First-principles data

[r2SCAN+rVV10] vacuum-separated Hf₀.₅Zr₀.₅O₂ (111) slab containing 5 cation planes and constructed from the non-centrosymmetric orthorhombic structure (space group Pca2_1), polar axis c, Hf and Zr in alternate planes, at -1.5% biaxial strain, with 1 × (OH⁻ added on the positive face and H⁺ added on the negative face) per 44 Å² cell (remark: not checked against measurements): polar displacement in the film's middle as a share of the bulk's (along the bulk's direction) = 102 %, polar displacement of the cations relative to the anions in the film's middle (in-plane magnitude) = 0.244 Å, polar displacement of the cations relative to the anions in the film's middle (toward the positive face) = 0.185 Å
[r2SCAN+rVV10] vacuum-separated HfO₂ (111) slab containing 3 cation planes and constructed from the non-centrosymmetric orthorhombic structure (space group Pca2_1), polarized along c, with OH⁻ and H⁺ bound to the positive and negative surfaces respectively, each at a coverage of 1 per 45 Å² (remark: not checked against measurements): polar displacement in the film's middle as a share of the bulk's (along the bulk's direction) = 107 %, polar displacement of the cations relative to the anions in the film's middle (in-plane magnitude) = 0.241 Å, polar displacement of the cations relative to the anions in the film's middle (toward the positive face) = 0.192 Å
[r2SCAN+rVV10] vacuum-separated ZrO₂ (100) slab containing 6 cation planes and constructed from the non-centrosymmetric orthorhombic structure (space group Pca2_1), polar axis along c, under -1.5% biaxial strain, clean surfaces (remark: not checked against measurements): polar displacement in the film's middle as a share of the bulk's (along the bulk's direction) = 81 %, polar displacement of the cations relative to the anions in the film's middle (in-plane magnitude) = 0.257 Å, polar displacement of the cations relative to the anions in the film's middle (out-of-plane magnitude) = 0.000 Å